At the r2SCAN meta-GGA level, GeSe2 in Pa-3 (remark: doubtful: it includes the strain energy of another functional's geometry) shows an energy relative to the I-42d phase of 261.2 meV per atom. At the SevenNet-0 (machine-learned potential) level, NaNbO2S in P4/mmm, tetragonal (under 5 GPa) shows an average volume per atom of 15 A^3/atom. According to WC, germanium telluride (GeTe) in P6_3/mmc, hexagonal has an electronic DOS g(EF) of 0.142 states/eV per atom. According to rVV10, NaTl-type LiCd in Fd-3m, cubic has a computed VBM–CBM gap of 0.0 eV. At the GGA-PBE level, B2 HfRu in Pm-3m shows an average DOS within approximately ±0.2 eV of the Fermi level of 0.230 states/eV per atom, an average Fermi velocity of 6.893 10⁵ m/s, an isotropic shear modulus μ (Hill approximation) of 97.94 GPa, a Hill Young's modulus EH of 252.1 GPa, a c11 of 374.5 GPa and a c12 of 108.4 GPa. At the r2SCAN meta-GGA level, NaCrMo2O8 in C2/c, monoclinic shows a magnetic moment per atom of 0.0 μB per atom. According to GGA-PBE, ordered HgS0.25Se0.25Te0.5 in Pm, monoclinic has an enthalpy of formation of -0.1 eV atom⁻¹. At the r2SCAN meta-GGA level, Ga6P5As in P3m1, trigonal shows a cell length a of 3.867 angstrom, a c of 19.14 angstrom, a theoretical density of 4.343 g/cc, an average nearest-neighbor distance of 2.370 angstrom, a shortest center-to-vertex distance in the Ga coordination polyhedron of 2.364 angstrom and a longest center-to-vertex distance in the Ga coordination polyhedron of 2.453 angstrom.